{"formula": "amorphous InGaZnO₄ with 6.9 OH/nm²", "case": "band of the Ga-O stretch of OH bonded to Ga and W (mixed with the antisymmetric W-F stretch of F bonded to W; Ga-F stretch of F bonded to Ga and W; one mode per cell) at the reacting site after the step O-H* + WF6 → O-WF5* + HF, in-plane cell area of 1.2 nm²", "xc": "DFT (PBEsol)", "remark": "such values missed their lab check in r2SCAN+rVV10; one small patch, and a learned potential made the glass; the product may have lower forms", "harmonic wavenumber [cm-1]": 566}
{"formula": "wurtzite GaN", "sg": "P63mc", "case": "Mn on Ga's site next to interstitial Be, charge +2, Cs symmetry, local vibrational mode: the highest of 7", "xc": "PBEsol at r2SCAN's lattice", "harmonic wavenumber [cm-1]": 850}
{"formula": "m-ZrO₂", "case": "substitutional Sc impurity at the Zr site paired with a substitutional N impurity at the O site (Sc_Zr–N_O), charge +4, at a 3-fold site of O, C1 symmetry, local vibrational mode: the highest of 2", "xc": "HSE06 at r2SCAN's lattice", "remark": "its lab check passed, but had no case like this; the structure may be metastable in r2SCAN", "harmonic wavenumber (72-site cell, one k-point) [cm-1]": 1039}
{"formula": "2H-MoS2", "sg": "P63/mmc", "case": "Re on Mo's site next to interstitial H, 2H polytype, at the measured lattice, charge 0, Cs symmetry, local vibrational mode: the highest of 3, mainly a stretch of S-H", "xc": "DFT (r2SCAN)", "harmonic wavenumber [cm-1]": 2179, "harmonic wavenumber (D in place of the defect's H) [cm-1]": 1561, "harmonic wavenumber (³⁴S in place of ³²S at an S 1.39 Å from the defect's H) [cm-1]": 2177}
{"formula": "α-cristobalite SiO2(101) with 4.9 single silanols per nm²", "case": "band of the bend of OH bonded to Si (mixed with the Si-O stretch of OH bonded to Si; motion of the slab's own bonds; the lower in wavenumber of 2 such; 2 modes per cell) at the reacting site before the step O-Hf(C5H5)(OH)2* + H2O → O-Hf(OH)3* + CpH (earlier: HfCp(NMe2)3 binds at O-H and loses NMe2 as HNMe2, then H2O replaces the grafted group's NMe2 with OH, releasing HNMe2 (twice)), 1.6 nm² cell", "xc": "DFT (PBEsol)", "remark": "such values missed their lab check in r2SCAN+rVV10", "harmonic wavenumber (intensity-weighted mean) [cm-1]": 1001}
{"formula": "zinc-blende SiGe", "case": "O interstitial defect paired with a substitutional Sb impurity at the Si site (Oᵢ–Sb_Si), an ordered alloy, charge -1, Cs symmetry, local vibrational mode: the 3rd highest of 8, mostly of atoms other than the defect's O", "xc": "PBEsol at r2SCAN's lattice", "harmonic wavenumber (64-site cell, one k-point) [cm-1]": 436}
{"formula": "clean Ir(111)", "case": "band of the wag of CH2 bonded to C and Ir (mixed with the rock of CH3 bonded to C; one mode per cell) at the reacting site after the step ZnEt2 → ZnEt* + Et*, in-plane cell area of 1.0 nm²", "xc": "rev-vdW-DF2", "remark": "such values missed their lab check in r2SCAN+rVV10; the product may have lower forms", "harmonic wavenumber [cm-1]": 1128}
{"formula": "hydroxylated tetragonal SrTiO3(001), SrO-ended, with 3.3 OH that bridge two Sr and 3.3 lattice OH per nm²", "case": "band of the bend of OH bonded to two Sr (mixed with the Ti-O stretch of OH bonded to two Sr and Ti; skeletal bend at OH bonded to two Sr and Ti; 5 modes per cell), in-plane cell area of 1.2 nm²", "xc": "rev-vdW-DF2", "remark": "such values missed their lab check in r2SCAN+rVV10; the real surface's full reconstruction is left out", "harmonic wavenumber (intensity-weighted mean) [cm-1]": 471}
{"formula": "4H-SiC", "case": "Si on the C site paired with a substitutional Mg impurity at the Si site (Si_C–Mg_Si), 4H polytype, charge +4, Cs symmetry, local vibrational mode: the 2nd highest of 2 found about its light atoms, mostly of atoms other than the defect's Si, in a phonon gap", "xc": "DFT (r2SCAN)", "remark": "its lab check passed, but had no case like this; further local modes may be missing", "harmonic wavenumber [cm-1]": 651, "harmonic wavenumber (³⁰Si in place of ²⁸Si at the defect's Si) [cm-1]": 650}
{"formula": "Ru(0001) with hcp-site O at one-quarter-monolayer coverage in a (2×2) arrangement", "case": "band of the twist of CH2 bonded to C and Ru (mixed with the C-C stretch of CH bonded to two C and Pt; bend of CH bonded to two C and Pt; one mode per cell) at the reacting site after the step Pt(MeCp)Me3 → C9H15Pt* + H* (Pt(MeCp)Me3 dissociates at a C-H bond of the ring's methyl), in-plane cell area of 1.0 nm²", "xc": "rev-vdW-DF2", "remark": "such values missed their lab check in r2SCAN+rVV10; the product may have lower forms", "harmonic wavenumber [cm-1]": 1003}
{"formula": "otherwise H-covered Si(111)", "case": "band of the bend of SiH bonded to three Si (2 modes per cell) beside the reacting site before the step SiH2Cl2(g) → SiH2Cl* + Cl* (at two neighbouring top atoms (bare Si and bare Si)), 1.2 nm² cell", "xc": "r2SCAN+rVV10", "harmonic wavenumber (intensity-weighted mean) [cm-1]": 629, "harmonic wavenumber with D in place of H [cm-1]": 469}
{"formula": "β-Si3N4(0001) with 6.0 NH2 and 6.0 NH per nm²", "case": "band of the twist of NH2 bonded to Hf and Si (mixed with the wag of NH2 bonded to Hf and Si; the higher in wavenumber of 2 such; one mode per cell) at the reacting site after the step N-HfCl2(NH2)* + NH3 → N-HfCl(NH2)2* + HCl (earlier: HfCl4 binds at N-H and loses Cl as HCl, then NH3 replaces the grafted group's Cl with NH2, releasing HCl), 1.5 nm² cell", "xc": "r2SCAN+rVV10", "remark": "such values missed their lab check in r2SCAN+rVV10; the product may have lower forms", "harmonic wavenumber [cm-1]": 1066}